Computed values

Within r2SCAN, a defect pair of an In substitutional on Hf and a Mg substitutional on Hf in m-hafnium(IV) oxide (net charge -1 e) is found to have a QTAIM charge of a single O atom 1.3 Å away from the defect centre of -1.36 e, a QTAIM charge of a single O atom 1.8 Å away from the defect centre of -0.74 e, a QTAIM charge of a single O atom 2.4 Å away from the defect centre of -1.29 e, a QTAIM charge of a single O atom 2.7 Å away from the defect centre of -1.38 e, a QTAIM charge of a single O atom 2.9 Å away from the defect centre of -1.34 e and a Bader charge of one O atom 3.0 Å from the defect center (lower value of the 2 types at that distance) of -1.37 e.